Calculations on H on O's site in α-Al2O3 (space group R-3c) (charge -1, H relaxed off the site, like an interstitial beside a vacancy) with r2SCAN + T-matrix (remark: not checked against measurements; the defect's scattering is probably a little low; a charged defect's resonance can depend on the cell's size) yield a ν$_{res}$, lowest resonant scattering frequency of phonons, sharp or broad, from phase shifts of 4.0 THz.